Computed values

| Formula | Space group | Method | Remark | Result |
|---|---|---|---|---|
| NpTe2 | P4/nmm | r2SCAN+rVV10 | One compound that might be among its lowest competing phases, Np3Te5 (structure by analogy, space group Pnma, with 32 atoms in its primitive cell), went uncalculated, so the energy above the hull may be too low | hull distance 0.0 meV atom⁻¹ |
| monoclinic CeO6Se2 | P21/c, no. 14 | r2SCAN | - | mean Ce Bader volume 15.4 Å^3; mean Se Bader volume 15.1 Å^3; mean O Bader volume 14.7 Å^3 |